* GaIr2Y3 [P4/mmm]: r2SCAN meta-GGA mean net atomic charge of Y from Bader analysis 1.64 e, mean net atomic charge of Ir from Bader analysis -1.87 e, mean net atomic charge of Ga from Bader analysis -1.20 e
* Sr4As2O [I4/mmm]: r²SCAN+rVV10 mean net atomic charge of Sr from Bader analysis 1.42 e, mean net atomic charge of As from Bader analysis -2.08 e, mean net atomic charge of O from Bader analysis -1.53 e
* Al3O3N [R-3m]: r2SCAN meta-GGA mean net atomic charge of Al from Bader analysis 2.56 e, mean net atomic charge of O from Bader analysis -1.75 e, mean net atomic charge of N from Bader analysis -2.42 e
* quadruple perovskite V4Cu3NaO12: r2SCAN meta-GGA mean net atomic charge of Na from Bader analysis 0.89 e, mean net atomic charge of Cu from Bader analysis 1.16 e, mean net atomic charge of V from Bader analysis 2.26 e, mean net atomic charge of O from Bader analysis -1.12 e
* Ga5Mg2 [C2/m]: r2SCAN meta-GGA mean net atomic charge of Mg from Bader analysis 1.54 e, mean net atomic charge of Ga from Bader analysis -0.62 e
* YCe2LaS4 [P2/m]: r2SCAN meta-GGA mean net atomic charge of La from Bader analysis 1.56 e, mean net atomic charge of Ce from Bader analysis 1.52 e, mean net atomic charge of Y from Bader analysis 1.80 e, mean net atomic charge of S from Bader analysis -1.60 e
* CoDySi2 [Cmcm]: r2SCAN meta-GGA mean net atomic charge of Dy from Bader analysis 1.60 e, mean net atomic charge of Co from Bader analysis -1.02 e, mean net atomic charge of Si from Bader analysis -0.29 e
* C5H8N4O [P2_1/c]: r²SCAN+rVV10 mean net atomic charge of C from Bader analysis 0.76 e, mean net atomic charge of H from Bader analysis 0.34 e, mean net atomic charge of O from Bader analysis -1.28 e, mean net atomic charge of N from Bader analysis -1.30 e